Computed values

PBEsol gives Ru4GeSi3 (R3) a G_Hill of 104.8 GPa, an aggregate Young's modulus Y (VRH) of 271.7 GPa, a c11 of 380.6 GPa, a c12 of 154.3 GPa and a c13 of 131.3 GPa.